Computed values

At the TASK level, Sn_In + F near the interface of amorphous HfO2 on amorphous In2O3 (6.6 Å into the a-In2O3 from interface 1) (remark: one site in one model; a metastable level in HSE06; the glass itself may hold the carrier; the passivant doesn't stay bonded at the defect; includes a wider rearrangement of the stack; involves a charge at which the stack's own anions bond to each other; the same calculation in HSE06 missed its lab check) shows a transition level above valence band of amorphous In2O3 (+2/+1) of 1.09 eV.